DFT results

Within harmonic transition-state theory on RPBE//rev-vdW-DF2, CH2CH(ads) → CH2C(ads) + H(ads) on the Mo(110) surface is found to have a log10 of the forward rate constant in s⁻¹ (200 °C) of 7.1, a log10 of the forward rate constant in s⁻¹ (300 °C) of 8.3, a log10 of the forward rate constant in s⁻¹ (400 °C) of 9.1 and a log10 of the backward rate constant in s⁻¹ (300 °C, per site at unit coverages) of 5.5.

The etch step (*N)2SiF2 + H(g) → (*N)SiF2• + *NH (H• breaking the Si-N back bond, from the N side; once the site has reacted with 1 HF; the site also has a dative bond to *NH2) on β-Si3N4(0001) with 6.0 NH2 and 6.0 NH per nm² (1.50 nm² cell) was studied in RPBE//r²SCAN+rVV10 (remark: r2SCAN+rVV10 missed its lab check on barriers; semilocal DFT tends to lower or remove radicals' barriers), where its activation barrier (from the adsorbed state) equals 0.45 eV, its transition-state energy (relative to the separated reactants) equals 0.67 eV and its overall barrier (largest rise from any state to a later one) equals 0.67 eV.

The mean line of the regular Si atoms inside the amorphous SiO2 in a stack of nitrided SiO2 on Si(001) was studied in PBEsol on HSE06 geometries (remark: one small model of the interface; the frozen core made Si's shifts 12% too large in test molecules), where its standard deviation over atoms of the initial-state Si 2p shift equals 0.15 eV.

Within r²SCAN+rVV10, the reaction Si-O + HBr → Si-Br + H-O of one molecule with one Si-O bond in Si22C22O33H66 supercell representing low-k OSG (SiCOH) with one terminal methyl per Si (at one 1.64 Å bond picked for a low transition state, with the attacked Si bonded to O at 1.62, O at 1.64, O at 1.65 and C at 1.84 Å, and the leaving O to 2 Si at an angle of 127° to the bond) (remark: this method missed its lab check on reaction energies; the glass is a bond-switching model) is found to have a reaction energy (from the free gas and the empty glass, negative if favourable) of 0.14 eV.

Within DFT (PBEsol), titanium disilicide (space group #70) (C54 cell with b < a < c, fully relaxed shear deformation in the (001)[010] slip system) is found to have a true shear stress (at 21% shear strain) of 20.3 GPa.

Within LAK on r²SCAN geometries, an O atom (bonded to 2 In and 1 Ga at 1.82 to 2.23 Å) in amorphous In-Ga-Zn-O (In:Ga:Zn = 1:3:2) (defect-free, melt-quenched sample 3) (remark: such values missed their lab check; a learned potential made the glass) is found to have a quadrupole coupling C_Q of ¹⁷O of 3.74 MHz.

Within PBE0-D3(BJ)/SMD//B3LYP-D4, the aqueous-phase hydrolysis of the In-N linkage by water in the In(OH)2(H2O)-NH2 cluster representing InN (microsolvated by 3 additional waters, hydrolysis in pure water) (remark: this method missed its lab check; the metal has fewer neighbors than in many solids, so may react far more easily than its film; the metal may hold too few waters; ωB97M-V's barriers on metals are below measured ones) is found to have a Gibbs energy barrier at 25 °C (largest rise from the reactants or any minimum reached first) of 37.5 kJ/mol and a log10 of the Eyring rate per bond in s⁻¹ (25 °C, in pure water) of 6.2.

Within DFT-LDA, a 4-layer MoSe2 system with the bottom-to-top layer order AbA, CaC, AbA, BcB (stacking written from the bottom layer up, anion sites capitalized) (remark: not checked against measurements) is found to have a mean electrostatic potential at layer 2's atoms minus layer 1's (from the bottom) of 78.3 mV, a mean electrostatic potential at layer 3's atoms minus layer 2's (from the bottom) of -65.9 mV and a mean electrostatic potential at layer 4's atoms minus layer 3's (from the bottom) of -81.3 mV.